Crystal	Space group	Case	Method	Volume per atom [Å^3/atom]
ThPtGe	P63/mmc	no spin	r²SCAN+rVV10	21.6